{"formula": "the reaction Al(Me-amd)I* → AlI* + Me-amd* on Al/Cu-terminated θ-CuAl2(101)", "case": "Me-amd: N,N'-dimethylacetamidinate", "xc": "rev-vdW-DF2", "Al-N distance in the transition state (breaking bond) [Å]": 2.78, "magnitude of the transition state's imaginary frequency (rigid slab) [cm-1]": 93, "net Bader charge on the adsorbate in the transition state [e]": -0.48, "zero-point correction to the forward barrier [eV]": 0.01}
{"formula": "reaction Al(N(CH3)2)(Me-amd)* → Al(N(CH3)2)* + Me-amd* on Al/Cu-terminated η2-CuAl(001) (axes b < c < a)", "case": "Me-amd: N,N'-dimethylacetamidinate", "xc": "rev-vdW-DF2", "remark": "the saddle has no imaginary mode on a rigid slab; DFT didn't follow the whole path", "Al-N distance in the transition state (breaking bond) [Å]": 2.10, "net Bader charge on the adsorbate in the transition state [e]": -0.56, "zero-point correction to the forward barrier [eV]": 0.04}